crystal & symmetry & system & theory & remark & electron affinity [eV] \\
\hline
S1 Sb2 Se1 Te1 & R3m & free-standing 2D crystal, 2 layers & PBEsol+D3 & doubtful & 4.37 \\